Simulation summary

compound; case; method; remark; log₁₀ of the forward rate constant k_f (s⁻¹) at 200 °C; log₁₀ of the forward rate constant k_f (s⁻¹) at 300 °C; log₁₀ of the forward rate constant k_f (s⁻¹) at 400 °C
the reaction COOH* → CO2* + H* on Mo(110) precovered with 10.7 O per nm²; 1.12 nm² cell; harmonic transition-state theory on optB88-vdW//rev-vdW-DF2; "the same calculation in rev-vdW-DF2 missed its lab check on clean surfaces' barriers; the layer has a lower arrangement that the search missed; the barrier may be far too high, as the path may not begin at the reactant's lowest pose; the layer rearranges into a higher form than its reference, and a lower one may exist"; -4.2; -1.2; 0.9